Computed values

Crystal, Space group, System, Theory, Remark, Result
interstitial Ag atom in hydrogenated amorphous silicon containing 10 at.% hydrogen, -, "charge 0 e, most stable site in each amorphous cell, cell-averaged", r²SCAN+rVV10 on r²SCAN geometries, not checked against measurements; a learned potential made the glass; charge or spin leaves the guest in some cells; the glass settled further in some cells, solution energy relative to bulk Ag 0.48 eV; solution energy relative to a free silver atom -2.69 eV
copper dialuminide, "I4/mcm, tetragonal", "Pd_Cu defect, chemical potentials bounded by the elemental phases or spontaneous vacancy formation, competing compounds not considered", RPBE on r²SCAN geometries, not checked against measurements, "defect formation energy of dissolved Pd, Cu-rich chemical potentials, bulk Pd reference -1.11 eV; defect formation energy of dissolved Pd, Al-rich chemical potentials, bulk Pd reference -1.56 eV"
scandium trialuminide, "Pm-3m, cubic", "P bound to the Al vacancy, P coordinated by 4 Sc and 8 Al, vacancy formation energy included, P referenced to P2 gas and removed Al to elemental Al", DFT-r2SCAN, not checked against measurements, E_sol (no ZPE) -0.57 eV; zero-point-corrected energy of solution ΔE_sol -0.57 eV
borophosphosilicate glass with three B and two P to 14 Si (modelled as Si28B6P4O75), -, "one NH3 molecule, at one cell's lowest site, centred 2.27 Å from the nearest atom of the undisturbed glass, closest contact N to B 1.67 Å", rev-vdW-DF2 on r²SCAN+rVV10 geometries, not checked against measurements; the glass is a bond-switching model, "E_sol (vs. free gas, < 0 if bound) -0.93 eV"
Ta, Im-3m, interstitial Ni, RPBE on r²SCAN geometries, not checked against measurements, solution energy of Ni relative to bulk Ni 2.42 eV
interstitial Ga in amorphous AlN, -, "in charge state +1, EF = (E_VBM + E_CBM)/2, averaged over the most favourable site per cell", r²SCAN+rVV10 on r²SCAN geometries, not checked against measurements; a learned potential made the glass, solution energy relative to bulk Ga 1.07 eV; solution energy relative to a free gallium atom -1.96 eV
N2TaTi, "I41/amd, tetragonal", "Li_i defect, alloy with an ordered atomic arrangement", DFT-r2SCAN, not checked against measurements, solution energy of Li relative to bulk Li 3.53 eV
interstitial Sb in amorphous SiO2, -, "in charge state +2, EF = (E_VBM + E_CBM)/2, averaged over the most favourable site per cell", HSE06 on r²SCAN geometries, not checked against measurements; a learned potential made the glass, solution energy relative to a free antimony atom 1.93 eV
TiN, "Fm-3m, no. 225", silver dopant on a nitrogen site, DFT-r2SCAN, not checked against measurements, solution energy of Ag relative to bulk Ag and N2 9.09 eV
titanium trialuminide, "I4/mmm, tetragonal", "Au_Al defect, energetically preferred inequivalent site, rich-limit μ set by the bulk elements or by vacancies forming spontaneously, secondary compounds excluded", optB86b-vdW on r²SCAN geometries, not checked against measurements, "defect formation energy of dissolved Au, Ti-rich chemical potentials, bulk Au reference -0.43 eV; defect formation energy of dissolved Au, Al-rich chemical potentials, bulk Au reference 0.10 eV"
Hf, P63/mmc, "H trapped at a vacancy, H next to 3 Hf, including the vacancy's formation, H taken from H2 gas", DFT-r2SCAN, not checked against measurements, E_sol (no ZPE) 1.65 eV; zero-point-corrected energy of solution ΔE_sol 1.71 eV
interstitial Ru in amorphous Nb2O5, -, "in charge state +3, EF = (E_VBM + E_CBM)/2, averaged over the most favourable site per cell", HSE06 on r²SCAN geometries, not checked against measurements; a learned potential made the glass; the glass settled further in some cells, solution energy relative to a free ruthenium atom -6.52 eV